{"formula": "bare Ta(110)", "case": "ordered monolayer of the alcohol C10H5F17O (R-OH → RO* + ½ H2, R = 1H,1H,2H,2H-perfluorodecyl), 3.72 molecules per nm², 2 per cell", "xc": "rev-vdW-DF2", "remark": "this kind of calculation missed its lab check; such changes were mostly too negative", "Φ_coated − Φ_uncoated [eV]": -0.11}
{"formula": "antipolar Pbca-HfO2 with 6.25% of the host cations replaced by erbium and 1.56% of the oxygen sites left vacant to compensate", "case": "film constrained in plane to the (001) net of the polar phase, biaxially strained by +2%, own lowest-energy orientation, alloy modeled by one Hf30Er2O63 SQS", "xc": "r2SCAN", "remark": "not checked against measurements", "shortest cell edge in the pseudocubic setting [Å]": 4.962, "intermediate axis length of the pseudocubic unit cell [Å]": 5.145, "length of the longest pseudocubic cell edge [Å]": 5.365}
{"formula": "galena (lead(II) sulfide)", "case": "interstitial Au atom (Au_{i}), under the most favourable growth conditions for the dopant, Δμ_Au = 0 eV relative to the elemental phase", "xc": "r2SCAN+rVV10 with HSE06 band edges", "remark": "a lower state may be missing; not checked against measurements", "energy of formation for net charge +1 with the electron chemical potential at the VBM [eV]": 1.15, "energy of formation for net charge -1 with the electron chemical potential at the VBM [eV]": 3.11, "midgap formation energy [eV]": 1.55}
{"formula": "a-HfO2, initially bare, after adding HCl at 5.0 nm⁻²", "case": "recoil ejection of HfCl3 from the surface, HfCl3 with its shared ligands kicked outward normal to the surface, its Hf bonded to 3 surface O atoms and its Cl atoms making 2 bonds to surface Hf, Hf 2.27 Å under the uppermost atom, 1.19 nm², 0 K", "xc": "r2SCAN molecular dynamics", "remark": "not checked against measurements; a learned potential made the glass", "kinetic energy left in the outward centre-of-mass motion of HfCl3(OH) once free of the surface, estimated for a recoil of 12.27 eV [eV]": 1.92, "kinetic energy left in the outward centre-of-mass motion of HfCl3(OH) once free of the surface, estimated for a recoil of 18.49 eV [eV]": 6.97}
{"formula": "orthorhombic dimolybdenum carbide (Mo2C)", "sg": "Pbcn", "case": "solute Re atoms, rich limits from the elemental reference phases or the onset of spontaneous vacancy formation, neglecting secondary compound phases", "xc": "r2SCAN", "remark": "this method missed its lab check", "equilibrium E_a for Mo-vacancy-assisted diffusion from the ground-state site, Mo-rich [eV]": 5.06, "equilibrium activation energy Q for diffusion via Mo vacancies in the C-rich limit, measured from its lowest-energy site [eV]": 4.80}
{"formula": "amorphous phase of In-Ga-Zn-O with 3:2:1 cation stoichiometry", "case": "O atom (bonded to 2 In and 1 Ga; 3.00 Å from the defect) at an O vacancy (charge +2; the missing O was bonded to 2 In, 1 Ga and 1 Zn; nearest metals In at 2.5 Å, Zn at 2.5 Å, In at 2.6 Å, Ga at 3.1 Å and Ga at 3.1 Å)", "xc": "r2SCAN", "remark": "such values missed their lab check; a learned potential made the glass", "C_Q (e²qQ/h) of ¹⁷O [MHz]": 6.29, "asymmetry parameter η of the electric field gradient tensor": 0.37}
{"formula": "zinc-blende indium phosphide", "sg": "F-43m", "case": "defect pair of a Cd-for-In substitution and P on the In site (Cd_{In}–P_{In}), q = +1, point group Cs", "xc": "RPBE at r2SCAN's lattice", "remark": "further local modes may be missing", "interatomic distance d_P–P from the defect P, averaged over 4 adjacent P atoms (single-k-point calculation, 64-site supercell) [Å]": 2.261}
{"formula": "reaction AlCl3* → AlCl2* + Cl* on Al-terminated θ-CuAl2(001) precovered with 1.1 iPr-amd per nm²", "case": "1.83 nm² cell, iPr-amd: N,N'-diisopropylacetamidinate", "xc": "RPBE//rev-vdW-DF2", "remark": "the clean surface's cell may differ in width", "ΔE_a,app (covered − clean), with gas-phase reference states [eV]": 0.28}
{"formula": "Ir(111), with a quarter layer of O in fcc hollows (2×2)", "case": "O atom (bonded to C, and to Ir of the surface) of intact adsorbed Co(CO)3(NO), coverage 0.98 per nm²", "xc": "PBEsol ΔSCF on r2SCAN+rVV10 geometries", "remark": "its lab check passed, but had no case like this; partly dissociated, with a bond stretched by over 18%; at best metastable, as a reacted form is lower", "O 1s core-level binding energy relative to E_F (calibrated against one experimental peak) [eV]": 530.83}
{"formula": "Ta on Ru's site in amorphous Ru80P20", "case": "mean over sites", "xc": "RPBE on r2SCAN geometries", "remark": "the same calculation in r2SCAN missed its lab check; a learned potential made the glass; sites were chosen for an easy hop of the host's atom", "E_a(vacancy hop) − E_a(Ru self-hop), from barrier difference minus vacancy binding [eV]": -0.54}
{"formula": "alpha-quartz silica", "case": "defect pair of an Al-for-Si substitution and a N-for-O substitution (Al_{Si}–N_{O}), ground-state configuration in each charge state", "xc": "r2SCAN", "remark": "the pair may not be bound; the supercell may bias an open shell's anisotropy; not checked against measurements", "algebraically smallest eigenvalue of P_ij, the elastic dipole tensor, in the -1 charge state with E_F at the valence-band edge (positive if the crystal expands) [eV]": 1.3, "intermediate principal value of the elastic dipole tensor (positive = expansive) for charge state -1, Fermi level at the VBM [eV]": 1.7, "largest elastic dipole eigenvalue at charge -1, Fermi energy at the valence-band maximum (positive if the lattice expands) [eV]": 5.3}
{"formula": "O vacancy in the vicinity of the a-Al2O3/a-HfO2 interface", "case": "within non-crystalline Al2O3, 0.1 Å from interface no. 1", "xc": "HISS", "remark": "one site in one model; the glass itself may hold the carrier; the same calculation in HSE06 missed its lab check", "defect level (-1/-2) above E_V of a-HfO2 [eV]": 6.28}
{"formula": "tetragonal ruthenium(IV) oxide (RuO2)", "sg": "P4_2/mnm", "case": "Ar diffusing interstitially, fastest direction: [001]", "xc": "r2SCAN+rVV10 + harmonic transition-state theory on rescaled r2SCAN geometries and vibrations", "remark": "not checked against measurements; run without spin, though r2SCAN would give the crystal moments; the small cell strains the interstitial, raising its energy; most of the impurity would be trapped at vacancies, so a measured diffusivity would be lower; reaching this path from the most stable site may cost more", "common logarithm of the diffusion constant in m² s⁻¹ at 100 °C": -14.6, "common logarithm of the diffusion constant in m² s⁻¹ at 400 °C": -11.5, "common logarithm of the diffusion constant in m² s⁻¹ at 800 °C": -10.1, "diffusion activation energy Q (from the slope of the Arrhenius plot at 400 °C) [eV]": 0.50, "common logarithm of the diffusion frequency factor D₀ in m²/s at 400 °C": -7.7}
{"formula": "cubic molybdenum (Mo)", "sg": "Im-3m", "case": "Be diffusion via vacancies, replacing molybdenum, with a molybdenum-site vacancy as its partner", "xc": "RPBE on r2SCAN geometries", "remark": "not checked against measurements", "3D migration barrier [eV]": 1.11, "highest saddle-point energy for solute jumps, relative to the most stable solute–vacancy pair [eV]": 0.41, "solute–vacancy binding energy (positive = attractive) [eV]": -0.05}
{"formula": "Sn diffusion within the Σ5 symmetric tilt grain boundary with (210) boundary plane and [001] tilt axis in fcc Rh", "xc": "r2SCAN", "remark": "this method missed its lab check", "ΔE_seg (reference: most stable solute site in bulk Rh, negative = segregation favored) [eV]": -0.59}
{"formula": "P at the Mo(110)/bilayer graphene coincidence interface", "case": "1 solute per 1.12 nm², 16:22 surface-cell coincidence, twist 6.2°, graphene strain -0.1% and -2.6%", "xc": "rev-vdW-DF2", "remark": "the same calculation in r2SCAN missed its lab check; an idealized interface, with no sites tried inside the graphene", "strengthening/embrittling energy per solute atom in the Rice-Wang model (solute on the cleaved graphene face, embrittling when negative) [eV]": 5.24}